Q: What does r2SCAN meta-GGA give for a (010)-oriented orthorhombic Co₇Nb₂ surface (space group Fmmm) (top layer Nb₂Co, then 2 Co and, on the other side, top layer 2 Co, then 2 Co and 2 Co)?
A: The mean specific surface energy is 2.64 J/m² and the azimuthally averaged mean surface stress (tensile > 0) is 0.8 N/m.

Q: What does r2SCAN meta-GGA give for the (101) surface of Zn2SnGeP4 (space group I-4) (ending in half a plane of P over Zn and, on the other side, ending in half a plane of P over Zn, P and Ge)?
A: The mean specific surface energy is 0.89 J/m², the lowest empty surface level below the bottom of the conduction band is 0.39 eV and the azimuthally averaged mean surface stress (tensile > 0) is 1.6 N/m.

Q: What does r2SCAN meta-GGA give for a (001)-oriented tetragonal Co₂Si₂Zr surface (space group I4/mmm) (top layer Zr, then Si and, on the other side, top layer Si, then 2 Co)?
A: The mean specific surface energy is 2.35 J/m² and the azimuthally averaged mean surface stress (tensile > 0) is -0.6 N/m.

Task: estimate the r2SCAN meta-GGA result for a (0001)-oriented rhombohedral CZr₃ surface (space group R3̄m) (top layer Zr, then Zr and C and, on the other side, top layer Zr, then C).
Answer: mean specific surface energy 1.66 J/m² and azimuthally averaged mean surface stress (tensile > 0) 1.0 N/m

Q: What does r2SCAN meta-GGA give for the (100) surface of cubic RhP₃ (rhodium triphosphide) (space group Im3̄) (top layer P, then Rh and, on the other side, top layer P, then P and Rh)?
A: The mean specific surface energy is 1.32 J/m² and the azimuthally averaged mean surface stress (tensile > 0) is -0.9 N/m.

Task: estimate the r2SCAN meta-GGA result for a (001)-oriented orthorhombic MgO₄RhSc surface (space group Imma) (top layer half a layer of Mg, then Sc₂O₄ and, on the other side, top layer half a layer of Mg, then Rh₂O₄).
Answer: mean specific surface energy 1.54 J/m², energy of filled surface states above the top of the valence band 0.34 eV, lowest empty surface level below the bottom of the conduction band 0.29 eV and azimuthally averaged mean surface stress (tensile > 0) 1.0 N/m

Task: estimate the r2SCAN meta-GGA result for the (100) surface of Pd3Ga7 (space group Im-3m) (ending in 2 Ga (out of PdGa4) over 2 Ga and, on the other side, ending in PdGa2 (out of PdGa4) over Pd4Ga4).
Answer: mean specific surface energy 1.24 J/m² and azimuthally averaged mean surface stress (tensile > 0) 0.5 N/m

Task: estimate the r²SCAN+rVV10 result for the (01-1) surface of (O2)PdF5 (space group P1) (ending in 2 O (out of O2Pd) over F and F and, on the other side, ending in F over F, Pd (out of O2Pd) and F) (remark: The work function lies outside the usual range, so it may be wrong).
Answer: mean specific surface energy 0.34 J/m² and azimuthally averaged mean surface stress (tensile > 0) -0.2 N/m

Task: estimate the r2SCAN meta-GGA result for a (001)-oriented orthorhombic Al₂Fe₃Mn surface (space group Cmmm) (top layer MnAl₂, then 3 Fe and, on the other side, top layer 3 Fe, then MnAl₂).
Answer: mean specific surface energy 2.22 J/m² and azimuthally averaged mean surface stress (tensile > 0) 1.3 N/m

Q: What does r2SCAN meta-GGA give for the (111) surface of Hf3Zn3N (space group Fd-3m) (ending in 3 Zn over 3 Hf and, on the other side, ending in 3 Hf over ZnN3)?
A: The mean specific surface energy is 1.91 J/m² and the azimuthally averaged mean surface stress (tensile > 0) is 2.8 N/m.

Task: estimate the r2SCAN meta-GGA result for a (101̄1)-oriented hexagonal Co₂S₆Ta₉ surface (space group P6̄2m) (top layer Ta (out of TaS), then S (out of TaS) and Co and, on the other side, top layer Ta (out of TaS), then S (out of TaS) and Ta).
Answer: mean specific surface energy 1.93 J/m² and azimuthally averaged mean surface stress (tensile > 0) 1.9 N/m

Q: What does r2SCAN meta-GGA give for the (001) surface of TaNbSi2As2 (space group P4mm) (ending in As over Nb and, on the other side, ending in As over Ta)?
A: The mean specific surface energy is 0.94 J/m² and the azimuthally averaged mean surface stress (tensile > 0) is 2.1 N/m.

Q: What does r2SCAN meta-GGA give for a (110)-oriented monoclinic Ga₃Sc₅ surface (space group C2/m) (top layer 2 Sc, then Sc and, on the other side, top layer Sc₂Ga₂, then 2 Sc)?
A: The mean specific surface energy is 1.39 J/m² and the azimuthally averaged mean surface stress (tensile > 0) is 0.7 N/m.

Task: estimate the r2SCAN meta-GGA result for a (401̄)-oriented monoclinic Al₁₃Ru₄ surface (space group C2/m) (top layer 4 Al (out of Ru₂Al₉), then 2 Al, Ru₂Al₅ (out of Ru₂Al₉) and Al and, on the other side, top layer 4 Al (out of Ru₂Al₉), then 2 Al, Al, Ru₂Al₅ (out of Ru₂Al₉) and Al).
Answer: mean specific surface energy 1.65 J/m² and azimuthally averaged mean surface stress (tensile > 0) 1.5 N/m

Task: estimate the r2SCAN meta-GGA result for a (0001)-oriented rhombohedral AlGa₂Rh₄Y surface (space group R3̄m) (top layer Rh, then Ga and, on the other side, top layer Y, then Rh).
Answer: mean specific surface energy 1.59 J/m² and azimuthally averaged mean surface stress (tensile > 0) 3.2 N/m

Q: What does r²SCAN+rVV10 give for a (100)-oriented orthorhombic Ge₂SeTe surface (space group Pmc2₁) (top layer GeSe, then GeTe and, on the other side, top layer GeTe, then GeSe)?
A: The mean specific surface energy is 0.40 J/m² and the azimuthally averaged mean surface stress (tensile > 0) is 0.5 N/m.